Task: estimate the HSE06 on r2SCAN geometries result for an O atom (bonded to 1 In, 1 Ga and 1 Zn; 3.63 Å from the defect) at an O vacancy holding one H (charge +1; as H on metal; the missing O was bonded to 1 In, 1 Ga and 1 Zn; nearest metals In at 1.7 Å, Ga at 2.1 Å, Zn at 2.2 Å, Zn at 2.8 Å and Ga at 3.0 Å) in non-crystalline InGaZnO₄ formed by cooling at 3 kelvin per picosecond (remark: such values missed their lab check; a learned potential made the glass).
Answer: ¹⁷O C_Q 5.14 MHz